Calculated properties

crystal	space group	case	theory	remark	result
diamond cubic Si	Fd-3m	Al on Si's site next to a vacancy of Si, in its lowest form at each charge	HSE06	it may have changed its form	thermodynamic transition level ε(+1/0) relative to the valence band maximum at a hydrostatic volumetric strain of -1.5% 0.189 eV; thermodynamic transition level ε(+1/0) relative to the valence band maximum at a hydrostatic volumetric strain of +1.5% 0.292 eV; defect level (+1/0) above Ev with -2% biaxial strain in the (001) plane, in the energetically preferred orientation 0.011 eV; defect level (+1/0) above Ev with +2% biaxial strain in the (001) plane, in the energetically preferred orientation 0.097 eV; defect level E(+1/0) − Ev in the most stable orientation, uniaxially stressed along [110] to -1% strain 0.102 eV
m-HfO₂(1̄11) fluorinated to 18.3 F per nm²	-	reaction Hf(acac)3* + F* + Hacac(g) → Hf(acac)4* + HF(g) at a top Hf atom (originally bonded to 6 F; already out on the surface, 6.3 Å from its lattice site), with surface reconstruction, 1.31 nm² surface cell	r2SCAN+rVV10	not checked against measurements; a state may be metastable; crowded by its periodic images; the surface has many rebuilt forms, and lower ones may exist; the surface is metastable, as it has a lower form	energy change on ligand uptake 0.69 eV
α-cristobalite SiO₂ (101) with silanol number αOH = 4.9 nm⁻² (single silanols)	-	surface O atom (bonded to Si, and to Al of the adsorbate; 0.4 Å below the adsorbate-free surface's top heavy atom) beside the adsorbed product of the step O-AlH2(NMe3)* + O3 → O-AlH(NMe3)(OOOH)* (earlier: AlH3(NMe3) binds at O-H and loses H as H2), surface concentration Γ = 0.61 nm⁻²	r2SCAN ΔSCF on r2SCAN+rVV10 geometries	its lab check passed, but had no case like this; the product may have lower forms	O 1s binding energy (referenced to the vacuum level of the adsorbate-free surface, calibrated to one measured line) 537.13 eV; O 1s BE shift from the substrate signal -0.84 eV; initial-state part of BE(O 1s) − BE(substrate O 1s) -0.68 eV; final-state (screening) contribution to the O 1s binding energy shift from the substrate line -0.16 eV
bare Cu2O(111)	-	C atom (bonded to H and 2 C) of intact adsorbed acetylacetone (enol), coverage 0.81 per nm²	PBEsol ΔSCF on r2SCAN+rVV10 geometries	its lab check passed, but had no case like this; another termination may be more stable; the surface is metastable, as it has a lower form; includes a rearrangement of the slab; less sure, as electrons probably drifted into a level that the hole pulls down	C 1s binding energy (referenced to the vacuum level of the adsorbate-free surface, calibrated to one measured line) 290.17 eV
Si₀.₅Ge₀.₅(100)-2×1 with one Cl saturating the dangling bond of each dimer atom	-	etch step Cl2(g) → Cl (held as an anion, near the surface but with no covalent bond to it) + Cl (on the site's neighbour Ge and the site's own Si), with the surface's Ge-Si (the named bond) parted (the first reaction of Cl2 near the Si-Ge dimer bond of (*Ge)2(*GeCl)SiCl), near the site: one Ge that starts bonded to Cl at 2.16, Si at 2.40, Si at 2.41 and Si at 2.46 Å, 1.22 nm² cell	r2SCAN+rVV10	not checked against measurements; one random arrangement of the alloy	adsorption energy E_ads before reaction (negative = exothermic) -0.21 eV; product energy relative to the separated reactants -0.27 eV
F adsorbed on clean Pd(111), coverage 5.1 nm⁻²	-	removal of one surface atom as PdF2(g), simulation cell with a 0.79 nm² cross-section parallel to the surface	rev-vdW-DF2//r2SCAN+rVV10	not checked against measurements; an upper bound; its electronic state is in doubt; r2SCAN+rVV10's magnetism here may be an artefact	energy cost of removal at the easiest site found, with any ligands abstracted from the surface 3.93 eV
polar orthorhombic (Pca21) Hf₀.₂₅Zr₀.₇₅O₂ with Ca on 3.12% of the cation sites and compensating vacancies on 1.56% of the O sites	-	fully relaxed, one Zr₂₄Hf₇CaO₆₃ SQS, uniform shift-across (SA) switching path through Pbcm, O passing through the cation planes	PBEsol	the same calculation in r2SCAN+rVV10 missed its lab check; real films switch at far lower fields	theoretical intrinsic coercivity from the steepest slope of the polarization-reversal path, forward 15.8 MV/cm; intrinsic coercive field from max. dE/dP along the path, backward switching 15.9 MV/cm
Si₂H₆* dissociation to 2 SiH₃* on Mo(110) pre-covered with 3.6 Br atoms/nm²	-	1.12 nm² of surface per periodic cell	rev-vdW-DF2	not checked against measurements; an adsorbate has partly split; it may split as it lands; an adsorbed state may be short-lived	ΔEr (each adsorbed species calculated separately) -0.36 eV
2H-MoS2	P63/mmc	O on S's site next to O on S's site, 2H polytype, at the measured lattice, charge 0, D3h symmetry, local vibrational mode: the 4th highest of 4, mostly of atoms other than the defect's O and O, in a phonon gap	r2SCAN	its lab check passed, but had no case like this	ν_harm 277 cm^-1
gaseous ReI3	-	name: rhenium triiodide	binary-encounter-Bethe (BEB) theory on G0W0 levels//ωB97X-D3(BJ)	not checked against measurements	maximum total electron-impact ionization cross section 22.6 Å²; electron energy at the ionization cross section maximum 54 eV
3C-SiC	-	vanadium replacing Si, 3C polytype, charge -1, spin 1, about Td symmetry, nucleus: V with 4 C at 2.02 Å, part of the defect and with the most spin	PBEsol on HSE06 geometries	transition-metal guests' couplings missed their lab check; not a gapped ground state in this method; the orbital term is left out, and may be large	isotropic hyperfine constant a_iso of vanadium-51 -33.6 MHz; vanadium-51 axial hyperfine parameter b (with A∥ = a + 2b) 0.00 MHz
the reaction HCOOH* → COOH* + H* on Ir(211) precovered with 1.6 (MeCp) per nm²	-	1.82 nm² cell	rev-vdW-DF2	-	TS C···H distance (bond cleavage) 1.19 Å; TS imaginary mode frequency with a frozen slab (absolute value) 275 cm^-1; net charge on the adsorbate at the saddle point (Bader partitioning) -0.36 e; ZPE correction to Ea,fwd -0.07 eV
H-covered ZrN(100) at a coverage of 9.5 H atoms/nm², starting from the clean surface	-	reaction H(g) → H(surface), simulation cell with a 0.84 nm² cross-section parallel to the surface	rev-vdW-DF2//r2SCAN+rVV10	not checked against measurements	mean reaction energy between zero coverage and this coverage -2.43 eV
formation of neutral [LaF₂(OH)(H₂O)₅] and H⁺ from the [LaF₂(H₂O)₆]⁺ cation in water	-	-	r2SCAN-D4/SMD//B3LYP-D4 with no outer waters and a literature proton hydration energy	the same calculation in ωB97M-V/SMD missed its lab check; the method's mean absolute error on like measurements is 4.0 log units	pKa (25 °C) 15.9
Co(CH2CHCH2)(CO)3 adsorbed on Si-terminated CoSi2(111) precovered with 5.4 CH3 per nm²	-	1.49 nm² cell	rev-vdW-DF2	the surface itself rearranges	longest C-C bond length in the adsorbate 1.50 Å; d_max(C-O) within the adsorbate 1.30 Å
amorphous Al₂O₃ film on amorphous InGaZnO₄	-	O vacancy with added N (charge +4; spin moment 1 μB; 3.4 Å into the amorphous InGaZnO4 from the interface; nearest its centre are N at 0.0 Å, O at 1.3 Å and O at 1.3 Å) in a stack	PBEsol on HSE06 geometries	atoms' shifts narrowly missed their lab check; one small model of the interface; includes a wider rearrangement of the stack; an unsure alignment; atoms move off their sites; the defect has rebonded away from its first site	change in initial-state O 1s binding energy caused by the defect at one atom 3.6 Å from its centre 0.55 eV; defect-induced ΔEB(In 3d) (initial state, one atom 3.7 Å from the defect center, lower of 2 distinct values there) 0.52 eV; initial-state In 3d core-level shift (CLS) in binding energy due to the defect for a single atom at 3.7 Å from its centre (higher in value of 2 inequivalent sites there) 0.84 eV; change in initial-state O 1s binding energy caused by the defect at one atom 3.7 Å from its centre 1.18 eV